NiFe₃Mn₄Ge₄ [Imm2, no. 44] | PBEsol+DMFT | calculated bandgap energy 0.00 eV